First-principles data

MgZr3Zn4 (I4/mmm)
functional: r²SCAN
net magnetic moment: 0.00 μB per atom

monoclinic Ba3SrN2F2 (Cm, monoclinic)
functional: HSE06
calculated least direct gap: 2.23 eV
calculated band gap with spin-orbit coupling: 2.20 eV
density: 5.34 g/cm³
energy above competing phases: 21 meV/atom